DFT results

Formula; Symmetry; System; Functional; Remark; Calculated band gap Eg [eV]; measured
BaZnF4; R-3m, No. 166; -; r2SCAN0; -; 7.1; -
KSbO3; Pnma, No. 62; (100)-plane biaxial strain: +1.2%; r²SCAN; -; 0.2; -
rutile (TiO2); -; (001)-plane biaxial strain: +1.5%; GGA-PBEsol; -; 1.9; unstrained TiO2 (rutile, P42/mnm): band gap 3.1 eV (bulk)
Ga8Se7S; P3m1, No. 156; (0001)-plane biaxial strain: -3.6%, cell clamped out of plane; TASK; -; 2.1; -
GeSi2N4; Cc; -1.6% uniaxial strain along [010]; GGA-PBE; -; 3.3; -
CdSnO2; P4mm, No. 99; at 1.5 GPa; PBE+D3(BJ); doubtful; 0.5; -
CaLaSn6; P4/mmm, No. 123; (110)-plane biaxial strain: +2%; GGA-PBE; -; 0.0; -
TiSiO4; C2; -; PBE0; -; 6.2; -